Calculated properties

According to LAK on r2SCAN geometries, an H on metal at an O vacancy holding one H (charge +1) in amorphous In-Ga-Zn oxide (In:Ga:Zn = 4:2:3) (remark: such values missed their lab check, which had only other elements; a learned potential made the glass; some sites include a lasting rearrangement of the glass) has a magnitude of the ²H NQCC C_Q, 18-site average of 0.058 MHz, a smallest absolute ²H quadrupole coupling constant C_Q among 18 sites of 0.024 MHz, a ²H C_Q magnitude (max. of 18 sites) of 0.081 MHz, a variability (1 SD) in the magnitude of the ²H QCC (C_Q) across 18 sites of 0.020 MHz, a size of the quadrupole coupling C_Q of ²H (mean over the 5 sites where it's bonded to 2 In) of 0.048 MHz and a size of the quadrupole coupling C_Q of ²H (mean over the 4 sites where it's bonded to 1 In and 1 Ga) of 0.073 MHz.
According to DFT (LDA), Mn at the Σ5 (310)[001] symmetric tilt grain boundary in bcc Mo (substituting for Mo, 6.37 solute atoms per nm²) (remark: the functionals differ on the solute's moment) has a magnetic moment of the Mn impurity of 1.19 μB.
At the ωB97M-V/SMD//B3LYP-D4 level, the aqueous cleavage of the Si-N bond of Si(OH)2F-NHSiH3 (a cluster model of silicon nitride) by HF (3 further explicit waters, etchant at 1 mol/L, associative path) (remark: this method missed its lab check) shows an E_elec(PC) rel. to isolated reactants of -110.7 kJ mol⁻¹.
At the r2SCAN+rVV10//rev-vdW-DF2 level, dissociation of adsorbed SiHF₂ into adsorbed SiF₂ and an adsorbed H atom on Si-terminated PtSi(011) (axes b < a < c) (remark: the same calculation in rev-vdW-DF2 missed its lab check) shows a reaction barrier measured from the adsorbed reactant of 0.51 eV.
At the rev-vdW-DF2 level, the splitting of CH₂CCHCCH* into CH₂CCHC* and CH* on the (010) face of NiSi terminated by nickel and silicon (b the shortest axis, c the longest) (remark: this method missed its lab check) shows a reaction barrier measured from the adsorbed reactant of 1.66 eV and a transition-state energy referenced to the vapor-phase reactant of -2.82 eV.
At the rev-vdW-DF2 on r2SCAN+rVV10 geometries level, one N2 molecule in glassy ZrO₂ (deepest energy well in a single cell, centered 2.21 Å from the closest atom of the undisturbed matrix, with a closest contact of 2.24 Å between N and O) (remark: not checked against measurements; a learned potential made the glass; for the intact gas, which may also react with the glass) shows an E(host + dissolved gas) − E(host) − E(free gas) of 1.17 eV.
According to r2SCAN+rVV10 on rescaled rev-vdW-DF2 geometries, Ag_Ru in Ru(101̄0) (site depth 3.0 Å) (remark: the same calculation in rev-vdW-DF2 missed its lab check on pure metals) has an Ag-for-Ru substitution energy vs. solid silver and ruthenium of 1.98 eV and an energy of the impurity at this site relative to the same kind of site 4.6 Å deep (negative means more stable here) of 0.17 eV.
At the B2GP-PLYP-D3(BJ)//ωB97X-D3(BJ) level, the gas-phase dissociative ionization e⁻ + FeCp(SiH3)(CO)2 → Fe(SiH3)(CO)2⁺ + Cp + 2 e⁻ (remark: not checked against measurements; the double hybrid and the other functionals disagree) shows a thermodynamic energy threshold E_thr at 0 K of 12.92 eV.